r²SCAN gives AlAuCo (F-43m, No. 216) (remark: not the ground state) a density ρ of 9.050 g/cc, an average distance from each atom to its closest neighbor of 2.564 Å, a unit-cell edge length a of 5.921 Å and a mean bond length between the Au site and its 8 nearest neighbours of 2.564 Å.
HSE06+D3 predicts that Br4C4S3 (P-1, No. 2) ((010) plane strained biaxially by -0.75%) has a calculated direct band gap of 2.762 eV.
DD-r²SCANH+SOC gives BaF2 (P4/nmm, No. 129) (-0.5% axial strain in the [110] direction) a calculated energy gap of 11.2 eV. Experimentally, unstrained BaF2 (Fm-3m) has a band gap of 10.5 eV.
PBEsol gives CrHf2N4Ti (Pmm2, No. 25) a unit-cell edge length a of 3.086 Å, a unit-cell edge length b of 4.394 Å, a c of 6.078 Å, a density ρ of 10.33 g/cc, an average distance from each atom to its closest neighbor of 2.124 Å and a d_min(N–first shell) of 2.062 Å.